DFT results

Compound	Case	Method	Remark	log10 of the equilibrium fractional coverage of the molecular (non-dissociated) precursor state at 250 °C, ignoring its reactions
bare (110) face of tungsten	(cyclopentadienyl)trimethoxohafnium adsorbed on a full inhibitor layer of butanethiol (bound by BuSH → C4H9S* + ½ H2; 6.1 per nm²), at a gas pressure of 10 Pa, in a 1.48 nm² simulation cell	transition-state theory on rev-vdW-DF2//r2SCAN+rVV10	not checked against measurements; with estimated vibrations	-11.7
clean a-HfO2 surface	tetrakis(dimethylamido)hafnium adsorbed on a full inhibitor layer of (dimethylamino)trimethylsilane (bound by SiMe3(NMe2) → SiC3H9* + C2H6N*; 0.8 per nm²), at a gas pressure of 10 Pa, in a 1.19 nm² simulation cell	transition-state theory on r2SCAN+rVV10	not checked against measurements; one patch of a glass that a learned potential made; with estimated vibrations	-2.6
bare TiN(100)	bis(ethylcyclopentadienyl)ruthenium adsorbed on a full inhibitor layer of butylsilane (bound by SiH3(nBu) → SiC4H11* + ½ H2; 5.6 per nm²), 1.78 nm² cell, gas at 10 Pa	transition-state theory on optB88-vdW//r2SCAN+rVV10	not checked against measurements; with estimated vibrations	-9.1
bare (0001) face of ruthenium	tetrakis(dimethylamido)hafnium adsorbed on a full inhibitor layer of butylsilane (bound by SiH3(nBu) → SiC4H10* + H2; 6.3 per nm²), at a gas pressure of 10 Pa, in a 1.57 nm² simulation cell	transition-state theory on r2SCAN+rVV10	not checked against measurements; the reference layer relaxed to a lower form; with estimated vibrations	-9.7
SiO2(101) (α-cristobalite, 4.9 Si-H/nm²)	bis(cyclopentadienyl)ruthenium adsorbed, at a gas pressure of 10 Pa, in a 1.63 nm² simulation cell	transition-state theory on HSE06-D3(BJ)//r2SCAN+rVV10	not checked against measurements	-7.6
bare (111) face of copper	(cyclopentadienyl)tris(dimethylamido)hafnium adsorbed on a full inhibitor layer of (dimethylamino)dimethyl(octyl)silane (bound by SiMe2(nOct)(NMe2) → SiC12H28N* + ½ H2; 1.3 per nm²), less one molecule per cell,, at a gas pressure of 10 Pa, in a 1.48 nm² simulation cell	transition-state theory on rev-vdW-DF2//r2SCAN+rVV10	not checked against measurements; with estimated vibrations	-4.8